Cu3Au-type TiPt$_{3}$ was studied in vdW-DF-C09, where its calculated E$_{g}$ equals 0.00 eV.